First-principles data

When a self-standing CeO₂(110) film of 8 cationic layers derived from the bulk Fm-3m fluorite structure (at +2% biaxial strain, bare) is calculated with one-shot HSE06 on r2SCAN+rVV10 orbitals and geometries (remark: not checked against measurements; the k-mesh can miss a band edge), the ionisation energy (mean of both faces) is 5.74 eV.

We ran one-shot HSE06 on r2SCAN+rVV10 orbitals and geometries on a free-standing (010) film of 6 cation layers cut from antipolar orthorhombic (Pbca) ZrO2 (indexed on a 10.1 × 5.3 × 5.1 Å cell, with 2 HF taken up on each face per 51 Å² cell) (remark: not checked against measurements; sensitive to the arrangement of H; the k-mesh can miss a band edge) and found that its ionisation energy (mean of both faces) is 8.44 eV, its electron affinity (mean of both faces) is 2.96 eV and its calculated band gap (counting any surface states) is 5.49 eV.

We ran one-shot HSE06 on r2SCAN+rVV10 orbitals and geometries on a free-standing (010) film of 6 cation layers cut from polar orthorhombic (Pca21) ZrO2 (polar axis c, 2×1 cell, bare, doped with 1 Sr for Zr and 1 O vacancy per 54 Å² cell, dopants in the second cation layer) (remark: not checked against measurements; the k-mesh can miss a band edge) and found that its ionisation energy (face near the dopants) is 8.00 eV, its ionisation energy (far face) is 8.81 eV, its electron affinity (face near the dopants) is 2.79 eV, its electron affinity (far face) is 3.60 eV and its calculated band gap (counting any surface states) is 5.21 eV.

We ran r2SCAN+rVV10 on a vacuum-separated Hf₀.₅Zr₀.₅O₂ (1̄11) slab containing 6 cation layers and constructed from the monoclinic structure (space group P21/c) (Hf and Zr in alternate planes, bare, doped with 1 Ba for Hf and 1 O vacancy per 44 Å² cell, dopants in the middle layers) (remark: not checked against measurements; the k-mesh can miss a band edge) and found that its ionisation energy (face with the higher vacuum level) is 6.90 eV, its ionisation energy (face with the lower vacuum level) is 6.64 eV, its electron affinity (face with the higher vacuum level) is 3.16 eV, its electron affinity (face with the lower vacuum level) is 2.90 eV and its calculated band gap (counting any surface states) is 3.74 eV.

We ran one-shot HSE06 on r2SCAN+rVV10 orbitals and geometries on a free-standing (011) film of 8 cation layers cut from polar orthorhombic (Pca21) Hf0.5Zr0.5O2 (polar axis c, Hf and Zr in alternate planes, with 2 × (F⁻ added on the positive face and O replaced by F on the negative face) per 37 Å² cell) (remark: this method missed its lab check; it may have no barrier to the lower form; only metastable; the k-mesh can miss a band edge) and found that its ionisation energy (from the bulk band edge, polarization's positive face) is 6.95 eV and its ionisation energy (from the bulk band edge, polarization's negative face) is 6.72 eV.

When a free-standing (100) slab of cubic (Fm-3m) HfO₂ with 6 cation layers (with 1 H2O taken up on each face per 25 Å² cell) is calculated with HSE06 on r2SCAN+rVV10 geometries (remark: not checked against measurements; the film left that phase as it relaxed, and what it became depends on the search; sensitive to the arrangement of H; the k-mesh can miss a band edge), the ionisation energy (mean of both faces) is 7.50 eV, the electron affinity (mean of both faces) is 1.67 eV and the calculated band gap (counting any surface states) is 5.83 eV.

We ran one-shot HSE06 on r2SCAN+rVV10 orbitals and geometries on a freestanding (101)-oriented rutile GeO₂ (P42/mnm) film 6 cation layers thick (2×1 cell, with 2 HF taken up on each face per 46 Å² cell) (remark: this method missed its lab check; sensitive to the arrangement of H; the k-mesh can miss a band edge) and found that its ionisation energy (from the bulk band edge, mean of both faces) is 9.04 eV.

We ran r2SCAN+rVV10 on a free-standing (001) film of 6 cation layers cut from monoclinic (P21/c) ZrO2 (2×1 cell, bare, doped with 1 Al for Zr and 1 F for O per 54 Å² cell, dopants in the outermost cation layer) (remark: not checked against measurements; the k-mesh can miss a band edge) and found that its ionisation energy (face near the dopants) is 8.45 eV, its ionisation energy (far face) is 8.11 eV, its electron affinity (face near the dopants) is 4.17 eV, its electron affinity (far face) is 3.83 eV and its calculated band gap (counting any surface states) is 4.27 eV.

We ran r2SCAN+rVV10 on a vacuum-separated ZrO₂ (001) slab containing 6 cation layers and constructed from the monoclinic structure (space group P21/c) (2×1 cell, bare, doped with 1 Nb for Zr and 1 N for O per 54 Å² cell, dopants in the outermost cation layer) (remark: not checked against measurements; the k-mesh can miss a band edge) and found that its ionisation energy (face near the dopants) is 7.55 eV, its ionisation energy (far face) is 7.84 eV, its electron affinity (face near the dopants) is 3.67 eV, its electron affinity (far face) is 3.96 eV and its calculated band gap (counting any surface states) is 3.88 eV.

When a free-standing (001) film of 6 cation layers cut from monoclinic (P21/c) HfO2 (2×1 cell, bare, doped with 1 La for Hf and 1 F for O per 53 Å² cell, dopants in the outermost cation layer) is calculated with r2SCAN+rVV10 (remark: not checked against measurements; the k-mesh can miss a band edge), the ionisation energy (face near the dopants) is 6.36 eV, the ionisation energy (far face) is 7.40 eV, the electron affinity (face near the dopants) is 2.18 eV, the electron affinity (far face) is 3.21 eV and the calculated band gap (counting any surface states) is 4.18 eV.